With DFT (r2SCAN), we obtain for the (010) surface of SrMg5In6 (Cmmm) (21.2-Å-thick slab) (remark: doubtful) a D(E) averaged from about 0.2 eV below to about 0.2 eV above E_F of 0.466 states/eV per atom.

With r2SCAN+rVV10, we obtain for the (100) surface of Y3Sn7 (Cmmm) (6.5-Å-thick slab) (remark: doubtful: the cells may differ in a second way, such as a distortion that only some of them made, so their differences needn't come from the stated change) a D(E) averaged from about 0.2 eV below to about 0.2 eV above E_F of 0.651 states/eV per atom.

With DFT (PBEsol), we obtain for the (100) surface of HfTaC2 (P4/nmm) (4.8-Å-thick slab) a D(E) averaged from about 0.2 eV below to about 0.2 eV above E_F of 0.474 states/eV per atom.

With DFT (r2SCAN), we obtain for the (010) surface of Ba3Ge4 (Immm) (10.0-Å-thick slab) a D(E) averaged from about 0.2 eV below to about 0.2 eV above E_F of 0.463 states/eV per atom.